Simulation summary

According to r2SCAN+SOC, orthorhombic SnInZr [Cmcm, No. 63] (remark: doubtful: it includes the strain energy of another functional's geometry) has an enthalpy of formation of -0.4 eV atom⁻¹.
In experiments on TiO2 (rutile, P42/mnm), the formation enthalpy is -945 kJ/mol (298.15 K). At the DFT (r2SCAN) level, ramsdellite TiO2 [Pnma] shows an enthalpy of formation of -3.3 eV atom⁻¹.
At the hybrid DFT (HSE06) level, cubic Pb6YSr [Fm-3m, No. 225] shows an enthalpy of formation of -0.4 eV atom⁻¹.
According to DFT (PBEsol), orthorhombic InMn5Ti3 [Imm2, No. 44] has an enthalpy of formation of -0.1 eV atom⁻¹.
According to r2SCAN+rVV10, monoclinic Tl5ScS4 [C2/m, No. 12] has an enthalpy of formation of -0.9 eV atom⁻¹.
According to DFT (PBEsol), rhombohedral Mn2CuGeO6 [R3, No. 146] has an enthalpy of formation of -1.5 eV atom⁻¹.
At the hybrid DFT (HSE06) level, monoclinic SnSc5Te5 [C2/m, No. 12] (remark: doubtful: it includes the strain energy of another functional's geometry) shows an enthalpy of formation of -1.3 eV atom⁻¹.
At the PET-OMAD-S (machine-learned potential) level, Sn6Se2S3 [C2] shows an enthalpy of formation of -0.3 eV atom⁻¹.
According to DFT (PBEsol), Ta2V2Si4AsP3 [I4mm] has an enthalpy of formation of -0.6 eV atom⁻¹.
According to DFT (PBEsol), Pb2AuI7 [P-1] has an enthalpy of formation of -0.6 eV atom⁻¹.
According to DFT (r2SCAN), monoclinic Cd3PbSe2S2 [Cm, No. 8] has an enthalpy of formation of -0.7 eV atom⁻¹.
According to hybrid DFT (HSE06), tetragonal PtIr3 [I4/mmm, No. 139] (remark: doubtful: it includes the strain energy of another functional's geometry) has an enthalpy of formation of 0.1 eV atom⁻¹.